Crystal & Symmetry & System & Functional & Remark & ¹⁸¹Ta anisotropic hyperfine parameter b (A∥ = a + 2b) [MHz] \\
\hline
monoclinic hafnium oxide & P2$_1$/c & barium-tantalum pair (BaHf–TaHf), charge 0, spin 1/2, about C1 symmetry, nucleus: Ta with 7 O at 1.85 to 2.24 Å, part of the defect, 4.68 Å from the atom with the most spin & HSE06 & transition-metal guests' couplings missed their lab check; this charge is never the stable one; the isotropic part lacks core polarization; in a test radical the isotropic part was over 25% off the all-electron value & 0.10 \\
HZO & Pc & tantalum substituting for hafnium (TaHf), polar orthorhombic phase, Hf and Zr in alternate (001) planes, charge -1, spin 1, about C1 symmetry, nucleus: Ta with 7 O at 2.11 to 2.30 Å, part of the defect and with the most spin & PBEsol on HSE06 geometries & transition-metal guests' couplings missed their lab check; the orbital term is left out, and may be large; the isotropic part lacks core polarization & 13.8 \\